Calculations on a surface N atom (bonded to 3 Si; 2.0 Å below the adsorbate-free surface's top heavy atom) beside reacted aniline (split into C6H6N (on Si) and H (on N)) on pristine β-Si3N4(10-10) (coverage 0.76 per nm²) with r2SCAN+rVV10 (remark: other products may be lower) yield a length of the shortest nitrogen–silicon bond of 1.73 Å and a maximum N–Si bond length of 1.76 Å.